Computed values

Q: What does DFT-r2SCAN give for ErHfZnSi<sub>2</sub> [Cmcm, orthorhombic] (remark: 4f moments left out)?
A: The magnetic moment is 0.00 μB/atom.

Q: What does r2SCAN+rVV10 give for ScWP<sub>2</sub> [P1, triclinic]?
A: The decomposition energy ΔE<sub>d</sub> (compound minus competing phases) is 85 meV atom⁻¹ and the atomisation energy per atom is 5.91 eV/atom.

Task: estimate the DFT-r2SCAN result for W<sub>2</sub>RhZn [P4/nmm, tetragonal].
Answer: mass per unit volume 15.08 g/cm³, decomposition energy ΔE<sub>d</sub> (compound minus competing phases) 53 meV atom⁻¹, atomisation energy per atom 5.90 eV/atom and density of states at the Fermi level 0.48 per eV per atom

Q: What does DFT-HSE06 give for WO<sub>3</sub> [P6<sub>3</sub>, hexagonal]?
A: The calculated electronic band gap is 3.26 eV.
Measurements on WO3 (phase not stated) find a band gap of 2.6 eV (direct).